According to WC, a (001) film of Li4NH (about 10 Å thick, with Ag for the outermost Li) has an electron affinity of 3.68 eV.

At the hybrid DFT (HSE06) level, a sheet of CrSiTe3 (R-3) (3 layers) (remark: doubtful: the step to a band edge, which was taken from another method's bands, may not hold here) shows an electron affinity of 4.53 eV.

At the HSE06@PBE level, a (0001) film of CO2 (thickness ~8 Å, S replacing the outermost O atoms) shows an electron affinity of 3.04 eV.

At the HSE06@PBE level, the (010) surface of GaAl3N4 (Cm) (7.8 Å film) shows an electron affinity of 2.86 eV.

At the DFT (PBEsol) level, a (001)-oriented diamond cubic Si surface (No. 227) (film thickness: 5.4 Å, termination: H) shows an electron affinity of 3.45 eV.

According to DFT-LDA, a (100)-oriented Cl5Li2Lu surface (No. 87) (8.1-Å-thick slab) has an electron affinity of 4.25 eV.

At the SCAN level, a sheet of bulk Janus 3R-MoSSe (4-layer) (remark: doubtful) shows an electron affinity of 3.68 eV.

At the optB88-vdW level, a (010)-oriented Ga4InP5 surface (No. 8) (3.9-Å-thick slab) shows an electron affinity of 3.91 eV.

At the BLYP+D3 level, a (11-20)-oriented Al3GaSb4 surface (No. 160) (10.9-Å-thick slab) shows an electron affinity of 3.67 eV.

At the DFT-LDA level, a (100)-oriented AsIn3N2 surface (No. 44) (3.7-Å-thick slab) shows an electron affinity of 3.80 eV.

At the DFT (PBE) level, a sheet of GaInS2 (remark: doubtful) shows an electron affinity of 4.32 eV.

At the DFT (PBE) level, a (11-20)-oriented CuPt-ordered AsGa2P surface (No. 160) (4.0-Å-thick slab) shows an electron affinity of 3.65 eV.